Fm-3m Ir(110) on Pnma LaCrO3(001) | r2SCAN+rVV10 with HSE06 band edges (remark: this method failed a lab check: a barrier's change between two metals on one substrate) | ΦBn: 2.43 eV | ΦBp: 1.97 eV
Pd(111)–scheelite-type CaMoO4(112) interface | r2SCAN+rVV10 (remark: this method failed a lab check: a work of adhesion's change between two substrates) | work of separation (WoS): 0.77 J m-2 | work of adhesion (limited to the metal's work of cohesion): 0.77 J m-2 | wetting angle θ: 126 deg
Al0.25Ga0.75As/GaAs0.75P0.25 on GaAs(001) | HSE06 with spin–orbit coupling | barrier height for electrons going from Al0.25Ga0.75As to GaAs0.75P0.25: -0.041 eV | barrier height for holes going from Al0.25Ga0.75As to GaAs0.75P0.25: -0.076 eV | calculated energy gap of Al0.25Ga0.75As: 1.623 eV | calculated energy gap of GaAs0.75P0.25: 1.506 eV
a-HfO2/largely disordered Ru3Lu interface | r2SCAN (remark: a learned potential made the glass; this method failed its lab check) | metal gate effective work function: 4.006 eV